Simulation summary

Rh2YAs(101) surface (space group Pnma) by r²SCAN (remark: on (101), C next to Rh and Y, H to Rh) => activation barrier Ea for dissociative adsorption of CH4(g) calculated with the r2SCAN functional 0.49 eV, Ea(CH4* dissociation, r2SCAN) 0.75 eV, ETS(CH4 dissociation, r²SCAN) 0.49 eV